Simulation summary

Task: estimate the GGA-PBEsol result for the complex formed by substitutional C on the B site and a N vacancy in h-BN in No. 194 (at the measured lattice, charge +1, Cs symmetry, atom: the defect's C, with 2 N as neighbours).
Answer: highest local vibrational mode (LVM) frequency with only this atom allowed to move 1178 cm⁻¹

Q: What does r²SCAN give for the complex formed by substitutional Si on the Al site and substitutional Zr on the Al site in AlN (charge +1, C1 symmetry, atom: the defect's Si, with 4 N as neighbours)?
A: The highest local vibrational mode (LVM) frequency with only this atom allowed to move is 584 cm⁻¹, the second-highest vibrational wavenumber from the single-atom partial Hessian (all other atoms frozen) is 555 cm⁻¹ and the Einstein wavenumber along the softest principal axis (all other atoms fixed) is 532 cm⁻¹.

Q: What does r²SCAN give for the complex formed by substitutional Al on the Si site and an O interstitial defect in 4H-SiC in No. 186 (4H polytype, charge +1, Cs symmetry, atom: the defect's Al, with 1 O and 3 C as neighbours)?
A: The highest local vibrational mode (LVM) frequency with only this atom allowed to move is 494 cm⁻¹, the second-highest vibrational wavenumber from the single-atom partial Hessian (all other atoms frozen) is 452 cm⁻¹ and the Einstein wavenumber along the softest principal axis (all other atoms fixed) is 370 cm⁻¹.

Q: What does r²SCAN give for Si on Hf's site next to interstitial Cu in monoclinic HfO2 in P21/c (charge 0, C1 symmetry, atom: the defect's Si, with 3 O and 1 Cu as neighbours)?
A: The highest local vibrational mode (LVM) frequency with only this atom allowed to move is 644 cm⁻¹, the second-highest vibrational wavenumber from the single-atom partial Hessian (all other atoms frozen) is 560 cm⁻¹ and the Einstein wavenumber along the softest principal axis (all other atoms fixed) is 528 cm⁻¹.

Task: estimate the r²SCAN result for O on As's site next to O on As's site in zinc-blende AlAs in F-43m (charge +2, C2v symmetry, atom: one of the defect's two O, with 3 Al as neighbours) (remark: further local modes may be missing).
Answer: highest local vibrational mode (LVM) frequency with only this atom allowed to move 441 cm⁻¹, second-highest vibrational wavenumber from the single-atom partial Hessian (all other atoms frozen) 413 cm⁻¹ and Einstein wavenumber along the softest principal axis (all other atoms fixed) 323 cm⁻¹

Q: What does r²SCAN give for the complex formed by substitutional S and substitutional Se in Si (charge 0, C3v symmetry, atom: the defect's S, with 3 Si as neighbours)?
A: The highest local vibrational mode (LVM) frequency with only this atom allowed to move is 277 cm⁻¹, the second-highest vibrational wavenumber from the single-atom partial Hessian (all other atoms frozen) is 275 cm⁻¹, the Einstein wavenumber along the softest principal axis (all other atoms fixed) is 191 cm⁻¹ and the highest single-atom vibrational wavenumber in a 64-site cell with one k-point and all other atoms frozen is 281 cm⁻¹.

Task: estimate the r²SCAN result for the complex formed by substitutional Ge on the Si site and antisite Si on the N sublattice in beta-Si₃N₄ (charge +2, Cs symmetry, atom: the defect's Si, with 4 N and 1 Si as neighbours).
Answer: highest local vibrational mode (LVM) frequency with only this atom allowed to move 705 cm⁻¹, second-highest vibrational wavenumber from the single-atom partial Hessian (all other atoms frozen) 589 cm⁻¹ and Einstein wavenumber along the softest principal axis (all other atoms fixed) 469 cm⁻¹

Task: estimate the r²SCAN result for the complex formed by substitutional Cl on the Te site and substitutional P on the Te site in CdTe (charge 0, Cs symmetry, atom: the defect's P, with 4 Cd as neighbours).
Answer: highest local vibrational mode (LVM) frequency with only this atom allowed to move 307 cm⁻¹, second-highest vibrational wavenumber from the single-atom partial Hessian (all other atoms frozen) 291 cm⁻¹ and Einstein wavenumber along the softest principal axis (all other atoms fixed) 265 cm⁻¹